First-principles data

OH-terminated α-cristobalite SiO2(101) with 4.9 single Si-OH groups per nm², band of the Si-O stretch of OH bonded to Si (mixed with the motion of the slab's own bonds; bend of OH bonded to Si; the higher in wavenumber of 2 such; 2 modes per cell) at the reacting site before the step O-MoCl4* + BEt3 → O-MoEtCl3* + BEt2Cl (earlier: MoCl5 binds at O-H and loses Cl as HCl), simulation cell of 1.6 nm² / rev-vdW-DF2 (remark: not checked against measurements) / IR band intensity per simulation cell (electric field along the surface normal): 18 km/mol